DFT results

At the rev-vdW-DF2 level, the reaction Ru(EtCp)2* → Ru(cyclo[C(CHCH3)CHCHCHCH])(EtCp)* + H* on Al-terminated RuAl(100) precovered with 1.9 CH3CH(CH2)CH3 per nm² (1.61 nm² of surface per periodic cell) shows a breaking C-H bond distance at the TS of 1.55 angstrom, a TS imaginary mode frequency with a frozen slab (absolute value) of 1288 cm-1, a net atomic Bader charges summed over the adsorbate in the transition state of -0.68 e and a ZPE correction to the forward barrier of -0.18 eV.
At the rev-vdW-DF2 level, the reaction Ru(CH2CHCHCH2)(PhEt)* → Ru(CH2CHCHCH)(PhEt)* + H* on Ru(10-15) precovered with 11.8 H per nm² (1.69 nm² cell, PhEt: ethylbenzene) (remark: the barrier may be too low, as DFT didn't follow the whole path) shows a breaking C-H bond distance at the TS of 1.52 angstrom, a TS imaginary mode frequency with a frozen slab (absolute value) of 817 cm-1, a net atomic Bader charges summed over the adsorbate in the transition state of -0.32 e and a ZPE correction to the forward barrier of -0.10 eV.
According to rev-vdW-DF2, the reaction Ti(N(CH3)2)2Cl2* → Ti(CH3NCH2)(N(CH3)2)Cl2* + H* on Si-terminated C49-TiSi2(021) (axes a < c < b) (remark: the barrier may be too low, as DFT didn't follow the whole path) has a breaking C-H bond distance at the TS of 1.50 angstrom, a TS imaginary mode frequency with a frozen slab (absolute value) of 936 cm-1, a net atomic Bader charges summed over the adsorbate in the transition state of -1.52 e and a ZPE correction to the forward barrier of -0.15 eV.
At the rev-vdW-DF2 level, the reaction Ir(hfac)(CO)2* → Ir(CF3C(O)CC(CF3)O)(CO)2* + H* on Ir(111) precovered with 6.2 CH3 per nm² (1.61 nm² cell, hfac: hexafluoroacetylacetonate) (remark: the barrier may be too high, as the path starts above the reactants' lowest state) shows a breaking C-H bond distance at the TS of 1.52 angstrom, a TS imaginary mode frequency with a frozen slab (absolute value) of 781 cm-1, a net atomic Bader charges summed over the adsorbate in the transition state of -0.70 e and a ZPE correction to the forward barrier of -0.19 eV.